First-principles data

Ru-Cu-Al compound RuCu3Al8 [Pm-3m] by BEEF-vdW => density of states within about 0.4 eV of the Fermi energy 0.415 states/eV per atom
Co-Ag-Cu-Al compound Co2AgCu2Al5 [Cm] by HISS (remark: doubtful: the average over energy may be far from the value at the Fermi level itself, and can even change the other way) => density of states within about 0.4 eV of the Fermi energy 0.217 states/eV per atom
niobium sulfide Nb3S4 [P6_3/m], Br_S defect (6-fold site), 12.5% Br-doped by WC => density of states within about 0.4 eV of the Fermi energy 0.419 states/eV per atom
Cu5Pd3Sn3 [Cm] by HLE17 => density of states within about 0.4 eV of the Fermi energy 0.298 states/eV per atom
MnCoGa2 [P4/mmm], Ir substituting for Co, 1 in 8 by DFT (PBEsol) => density of states within about 0.4 eV of the Fermi energy 0.527 states/eV per atom, electron spin polarization in an energy window around EF -17.54 %, total spin moment per cell 18.41 μ_B, maximum site-projected spin moment 2.469 μ_B
silver tin antimonide AgSn4Sb5 [I4/mmm], Ge_Sn defect (site 2 of 2), substituted fraction x = 1/20 by r2SCAN+SOC (remark: doubtful: the cells may differ in a second way, such as a distortion that only some of them made, so their differences needn't come from the stated change) => density of states within about 0.4 eV of the Fermi energy 0.458 states/eV per atom
C15 TaCo2 [Fd-3m], Pt substituting for Ta, 1 in 8 by mBEEF => density of states within about 0.4 eV of the Fermi energy 0.999 states/eV per atom, electron spin polarization in an energy window around EF -4.39 %, total spin moment per cell 21.14 μ_B, maximum site-projected spin moment 1.465 μ_B
Nb4InSiC2 [P-6m2], neutral Nb interstitial, 32-atom cell by HISS => density of states within about 0.4 eV of the Fermi energy 0.318 states/eV per atom
L12 Pt3Sn [Pm-3m], Cu substituting for Sn, 1 in 8 by DFT (PBEsol) => density of states within about 0.4 eV of the Fermi energy 0.509 states/eV per atom
Ni-Au-Ag-In compound Ni6AuAg3In2 [P3m1], V_Ag[0] defect (site 2 of 3), cell size N_atoms = 36 by MGGAC => density of states within about 0.4 eV of the Fermi energy 1.020 states/eV per atom
Ti-Ir-Rh-In compound Ti3IrRhIn3 [P3], Pt_Rh defect, substituted fraction x = 1/6 by HSE06 hybrid DFT => density of states within about 0.4 eV of the Fermi energy 0.333 states/eV per atom
Ga8N3As4Sb [P3m1], Si_As defect (site 2 of 4), 25% Si-doped by HSE06 hybrid DFT => density of states within about 0.4 eV of the Fermi energy 0.116 states/eV per atom
Ta-Co-Al compound TaCo2Al [Fm-3m], Ru_Co defect, substituted fraction x = 1/16 by DFT (PBEsol) => density of states within about 0.4 eV of the Fermi energy 0.552 states/eV per atom, electron spin polarization in an energy window around EF -0.09 %, total spin moment per cell 14.31 μ_B, maximum site-projected spin moment 1.060 μ_B
4Ha-tantalum diselenide, W_Ta defect (site 2 of 3), substituted fraction x = 1/16 by rVV10 => density of states within about 0.4 eV of the Fermi energy 0.674 states/eV per atom
manganese palladium sulfide MnPd5S [P4/mmm] by BLYP => density of states within about 0.4 eV of the Fermi energy 0.466 states/eV per atom, electron spin polarization in an energy window around EF 12.51 %, maximum site-projected spin moment 4.036 μ_B
strontium gallium aluminum silicide Sr4Ga12Al15Si [Imm2] by HSE06 hybrid DFT => density of states within about 0.4 eV of the Fermi energy 0.226 states/eV per atom
hafnium zinc cobalt nitride Hf6Zn5CoN2 [Ima2], mid pair by r2SCAN+SOC (remark: doubtful: the average over energy may be far from the value at the Fermi level itself, and can even change the other way) => density of states within about 0.4 eV of the Fermi energy 0.526 states/eV per atom
calcium platinum germanide Ca2PtGe2 [C2/m], Ge_Pt[0] defect, cell size N_atoms = 30 by DFT-LDA => density of states within about 0.4 eV of the Fermi energy 0.383 states/eV per atom
Mg-Ag-In compound Mg14AgIn [P4/mmm], V_Mg[0] defect (site 2 of 5), cell size N_atoms = 32 by HSE06 hybrid DFT => density of states within about 0.4 eV of the Fermi energy 0.392 states/eV per atom
Hf6Zr2N [Fm-3m] by DFT (PBEsol) => density of states within about 0.4 eV of the Fermi energy 1.030 states/eV per atom
Pt-In compound Pt3In7 [Im-3m], Ti_In defect (4-fold site), substituted fraction x = 1/28 by r2SCAN meta-GGA => density of states within about 0.4 eV of the Fermi energy 0.326 states/eV per atom
C15 YbPt2, Au_Pt defect, substituted fraction x = 1/16 by DFT (PBEsol) (remark: doubtful) => density of states within about 0.4 eV of the Fermi energy 4.511 states/eV per atom
Nb15In [Pm-3m], neutral In-on-Nb antisite (site 2 of 4), 32-atom cell by HSE06 hybrid DFT => density of states within about 0.4 eV of the Fermi energy 0.821 states/eV per atom
L12 scandium trialuminide, Sc_Al[0] defect, cell size N_atoms = 32 by DFT (PBEsol) => density of states within about 0.4 eV of the Fermi energy 0.385 states/eV per atom